{"formula": "reduced-density amorphous InGaZnO4 (ρ = 4.75 g cm⁻³)", "case": "Zn atom (bonded to 4 O and 1 H; to 5 O without the defect; 1.68 Å from the defect) at an O vacancy holding one H (charge +1; as H on metal; the missing O was bonded to 1 In, 1 Ga and 2 Zn; nearest metals Zn at 1.7 Å, Zn at 1.9 Å, Ga at 2.2 Å, In at 2.5 Å and Zn at 3.1 Å)", "xc": "HSE06 on r2SCAN geometries", "remark": "such values missed their lab check; a learned potential made the glass", "⁶⁷Zn quadrupolar coupling constant C_Q [MHz]": 17.6}